Computed values

## Al3OF7 [C2]
DFT (r2SCAN) results
magnetic moment per atom: 0.00 Bohr magnetons per atom

## Ni7IrTa4Te8 [Cm]
r2SCAN+rVV10 results
magnetic moment per atom: 0.00 Bohr magnetons per atom

## W₂MnCoB₂ [Pmc2₁, orthorhombic]
DFT (r2SCAN) results
magnetic moment per atom: 0.00 Bohr magnetons per atom

## GaSe [P-6m2]
r2SCAN+rVV10 results
magnetic moment per atom: 0.00 Bohr magnetons per atom

## ordered Zr₀.₅Ti₀.₅Mn₂ [P6₃mc, hexagonal]
DFT (r2SCAN) results
magnetic moment per atom: 0.00 Bohr magnetons per atom

## Ni₂Pd₄CuAg [P4/mmm, tetragonal]
DFT (r2SCAN) results
magnetic moment per atom: 0.36 Bohr magnetons per atom

## CaNiMn₄N₄ [P2₁/m, monoclinic]
DFT (r2SCAN) results
remark: the magnetic order is undecided
magnetic moment per atom: 0.06 Bohr magnetons per atom

## Ge3Se4 [P-1]
r2SCAN+rVV10 results
magnetic moment per atom: 0.00 Bohr magnetons per atom